Calculated properties

MgZr2O5 (Cmcm) was studied in DD-RSH-CAM+SOC, where its calculated bandgap equals 7.8 eV.